When ordered AgCd₀.₅Zn₁.₅GaS₄ [P1, #1] is calculated with Boltzmann equation in the hybrid HSE06, the proportion of lattice thermal conductivity due to interband phonon tunnelling at room temperature (Boltzmann transport, HSE06) is 3.20 %, the max/min LTC anisotropy at room temperature (DFT-HSE06 + BTE) is 1.09, the smallest principal value of the HSE06 BTE lattice thermal conductivity tensor at room temperature is 3.72 W/mK, the average phonon linewidth-to-frequency ratio at room temperature from the Boltzmann transport equation with HSE06 is 2.06 % and the HSE06 lattice thermal conductivity κ_lat at room temperature, averaged over x, y and z is 3.9 W/mK.
We ran Boltzmann equation in the hybrid HSE06 on CaCu2O2 [Pnma] and found that its proportion of lattice thermal conductivity due to interband phonon tunnelling at room temperature (Boltzmann transport, HSE06) is 10.20 %, its max/min LTC anisotropy at room temperature (DFT-HSE06 + BTE) is 1.05, its κL along the lowest-κL direction (HSE06, 300 K) is 3.53 W/mK, its average phonon linewidth-to-frequency ratio at room temperature from the Boltzmann transport equation with HSE06 is 4.29 % and its direction-averaged lattice thermal conductivity κ_lat at room temperature from the HSE06 phonon BTE is 3.65 W/mK.
We ran Boltzmann equation in the hybrid HSE06 on trisodium niobate [C2/m, #12] and found that its proportion of lattice thermal conductivity due to interband phonon tunnelling at room temperature (Boltzmann transport, HSE06) is 37.07 %, its max/min LTC anisotropy at room temperature (DFT-HSE06 + BTE) is 1.35, its smallest principal value of the HSE06 BTE lattice thermal conductivity tensor at room temperature is 1.36 W/mK, its average phonon linewidth-to-frequency ratio at room temperature from the Boltzmann transport equation with HSE06 is 5.06 % and its HSE06 lattice thermal conductivity κ_lat at room temperature, averaged over x, y and z is 1.6 W/mK.
We ran Boltzmann equation in the hybrid HSE06 on Ca₂LaSnN [P4/mmm, #123] and found that its proportion of lattice thermal conductivity due to interband phonon tunnelling at room temperature (Boltzmann transport, HSE06) is 7.76 % and its average phonon linewidth-to-frequency ratio at room temperature from the Boltzmann transport equation with HSE06 is 5.95 %.
When Cu₃InO₆ [Cmmm, #65] is calculated with Boltzmann equation in the hybrid HSE06, the proportion of lattice thermal conductivity due to interband phonon tunnelling at room temperature (Boltzmann transport, HSE06) is 3.11 % and the average phonon linewidth-to-frequency ratio at room temperature from the Boltzmann transport equation with HSE06 is 1.96 %.
We ran Boltzmann equation in the hybrid HSE06 on SrGeTeO₆ [P312, #149] and found that its proportion of lattice thermal conductivity due to interband phonon tunnelling at room temperature (Boltzmann transport, HSE06) is 1.98 %, its max/min LTC anisotropy at room temperature (DFT-HSE06 + BTE) is 2.28, its smallest principal value of the HSE06 BTE lattice thermal conductivity tensor at room temperature is 5.47 W/mK, its mean relative phonon linewidth at room temperature (HSE06) is 1.0 % and its HSE06 lattice thermal conductivity κ_lat at room temperature, averaged over x, y and z is 10.12 W/mK.
When kesterite copper magnesium tin selenide is calculated with Boltzmann equation in the hybrid HSE06, the proportion of lattice thermal conductivity due to interband phonon tunnelling at room temperature (Boltzmann transport, HSE06) is 2.42 %, the max/min LTC anisotropy at room temperature (DFT-HSE06 + BTE) is 1.07, the smallest principal value of the HSE06 BTE lattice thermal conductivity tensor at room temperature is 4.01 W/mK, the mean relative phonon linewidth at room temperature (HSE06) is 2.4 % and the HSE06 lattice thermal conductivity κ_lat at room temperature, averaged over x, y and z is 4.1 W/mK.
We ran Boltzmann equation in the hybrid HSE06 on YTi₂O₅ [Pmn2₁, #31] and found that its proportion of lattice thermal conductivity due to interband phonon tunnelling at room temperature (Boltzmann transport, HSE06) is 7.83 % and its average phonon linewidth-to-frequency ratio at room temperature from the Boltzmann transport equation with HSE06 is 1.96 %.
When CoAs₂O₆ [P3̄1m, #162] is calculated with Boltzmann equation in the hybrid HSE06, the proportion of lattice thermal conductivity due to interband phonon tunnelling at room temperature (Boltzmann transport, HSE06) is 1.30 % and the average phonon linewidth-to-frequency ratio at room temperature from the Boltzmann transport equation with HSE06 is 0.93 %.
When Mg₂Sn₃O₈ [P6₃mc, #186] is calculated with Boltzmann equation in the hybrid HSE06, the proportion of lattice thermal conductivity due to interband phonon tunnelling at room temperature (Boltzmann transport, HSE06) is 3.53 %, the max/min LTC anisotropy at room temperature (DFT-HSE06 + BTE) is 2.07, the smallest principal value of the HSE06 BTE lattice thermal conductivity tensor at room temperature is 6.61 W/mK, the average phonon linewidth-to-frequency ratio at room temperature from the Boltzmann transport equation with HSE06 is 1.34 %, the direction-averaged lattice thermal conductivity κ_lat at room temperature from the HSE06 phonon BTE is 11.31 W/mK and the κl,avg (HSE06, T = 300 K, grain size 20 nm) is 3.34 W/mK.
When ordered ZnGe₀.₅Si₀.₅As₂ [I4̄, #82] is calculated with Boltzmann equation in the hybrid HSE06, the proportion of lattice thermal conductivity due to interband phonon tunnelling at room temperature (Boltzmann transport, HSE06) is 0.52 %, the max/min LTC anisotropy at room temperature (DFT-HSE06 + BTE) is 1.01, the smallest principal value of the HSE06 BTE lattice thermal conductivity tensor at room temperature is 19.16 W/mK, the average phonon linewidth-to-frequency ratio at room temperature from the Boltzmann transport equation with HSE06 is 0.55 % and the HSE06 lattice thermal conductivity κ_lat at room temperature, averaged over x, y and z is 19.2 W/mK.
We ran Boltzmann equation in the hybrid HSE06 on FeSi-type RuGe and found that its proportion of lattice thermal conductivity due to interband phonon tunnelling at room temperature (Boltzmann transport, HSE06) is 1.00 %, its max/min LTC anisotropy at room temperature (DFT-HSE06 + BTE) is 1.00, its smallest principal value of the HSE06 BTE lattice thermal conductivity tensor at room temperature is 11.70 W/mK, its average phonon linewidth-to-frequency ratio at room temperature from the Boltzmann transport equation with HSE06 is 0.50 % and its HSE06 lattice thermal conductivity κ_lat at room temperature, averaged over x, y and z is 11.7 W/mK.
When pyrochlore lanthanum stannate is calculated with Boltzmann equation in the hybrid HSE06, the proportion of lattice thermal conductivity due to interband phonon tunnelling at room temperature (Boltzmann transport, HSE06) is 6.98 %, the max/min LTC anisotropy at room temperature (DFT-HSE06 + BTE) is 1.00, the smallest principal value of the HSE06 BTE lattice thermal conductivity tensor at room temperature is 6.46 W/mK, the average phonon linewidth-to-frequency ratio at room temperature from the Boltzmann transport equation with HSE06 is 2.34 % and the HSE06 lattice thermal conductivity κ_lat at room temperature, averaged over x, y and z is 6.46 W/mK.
When lanthanum lutetium oxide [Pnma, #62] is calculated with Boltzmann equation in the hybrid HSE06, the proportion of lattice thermal conductivity due to interband phonon tunnelling at room temperature (Boltzmann transport, HSE06) is 20.87 %, the max/min LTC anisotropy at room temperature (DFT-HSE06 + BTE) is 1.08, the smallest principal value of the HSE06 BTE lattice thermal conductivity tensor at room temperature is 2.25 W/mK, the average phonon linewidth-to-frequency ratio at room temperature from the Boltzmann transport equation with HSE06 is 5.12 %, the direction-averaged lattice thermal conductivity κ_lat at room temperature from the HSE06 phonon BTE is 2.33 W/mK and the κl,avg (HSE06, T = 300 K, grain size 20 nm) is 1.39 W/mK.
In experiments on Zr2O(PO4)2 (β, Cmce), the thermal conductivity is 4.01 W/(m K) (ceramic, 298 K, about 96% dense). When alpha-Zr2O(PO4)2 [C2/m] is calculated with Boltzmann equation in the hybrid HSE06, the proportion of lattice thermal conductivity due to interband phonon tunnelling at room temperature (Boltzmann transport, HSE06) is 6.72 %, the max/min LTC anisotropy at room temperature (DFT-HSE06 + BTE) is 2.58, the smallest principal value of the HSE06 BTE lattice thermal conductivity tensor at room temperature is 3.44 W/mK, the average phonon linewidth-to-frequency ratio at room temperature from the Boltzmann transport equation with HSE06 is 1.79 % and the HSE06 lattice thermal conductivity κ_lat at room temperature, averaged over x, y and z is 6.05 W/mK.
When ilmenite-type ZnSnO3 [R-3] is calculated with Boltzmann equation in the hybrid HSE06, the proportion of lattice thermal conductivity due to interband phonon tunnelling at room temperature (Boltzmann transport, HSE06) is 5.55 %, the max/min LTC anisotropy at room temperature (DFT-HSE06 + BTE) is 1.44, the smallest principal value of the HSE06 BTE lattice thermal conductivity tensor at room temperature is 5.05 W/mK, the mean relative phonon linewidth at room temperature (HSE06) is 2.4 % and the direction-averaged lattice thermal conductivity κ_lat at room temperature from the HSE06 phonon BTE is 6.52 W/mK.